First-principles data

crystal; case; theory; remark; result
clean Ge(100)-p(2×2) with buckled dimers; "band of the symmetric C-H stretch of CH2 bonded to C and N (the higher in wavenumber of 2 such; 2 modes per cell) at the reacting site after the step Hf(NEtMe)4 → Hf(NEtMe)3* + NEtMe*, 1.3 nm² cell"; r²SCAN+rVV10; the product may have lower forms; "average length of the stretching bonds 1.099 angstrom; Cartesian harmonic force constant k coupling the two atoms along their bond 28.0 eV/Å²"
gas-phase reaction Pt(MeCp)(CH3)3 + SiCl4 → Pt(MeCp)(CH3)2Cl + SiCl3CH3; -; transition-state theory with Eckart tunneling on PBE0-D3(BJ)//ωB97X-D3(BJ); "not checked against measurements; part of the path wasn't followed, so the barrier may be higher"; "base-10 logarithm of the limiting high-pressure rate constant k∞ in cm³ molecule⁻¹ s⁻¹ at 100 °C -39.2; base-10 logarithm of the limiting high-pressure rate constant k∞ in cm³ molecule⁻¹ s⁻¹ at 200 °C -34.2; base-10 logarithm of the limiting high-pressure rate constant k∞ in cm³ molecule⁻¹ s⁻¹ at 300 °C -30.9; base-10 logarithm of the limiting high-pressure rate constant k∞ in cm³ molecule⁻¹ s⁻¹ at 400 °C -28.6"
reaction Ir(EtCp)(chd)* → Ir(chd)* + (EtCp)* on Ir(211) precovered with 7.7 NH per nm²; 1.82 nm² cell, chd: 1,3-cyclohexadiene; rev-vdW-DF2; this method missed its lab check on clean surfaces' barriers; apparent activation energy relative to the gas-phase reactant -1.53 eV
GeSe2 glass; one triplet O2 molecule, at one cell's bottleneck, centred 2.47 Å from the nearest atom of the undisturbed glass, closest contact O to Se 3.01 Å; r²SCAN+rVV10; "a learned potential made the glass; the search can miss sites where the gas takes an electron or reacts; the top is approximate, as no saddle converged"; "diffusion jump length λ 4.7 angstrom; maximum net displacement of a glass atom in the jump over the barrier 0.8 angstrom; Em of that single hop from its higher-energy site (coarser settings) 0.26 eV; diffusion barrier of that individual hop from its more stable site, with coarser settings 0.55 eV"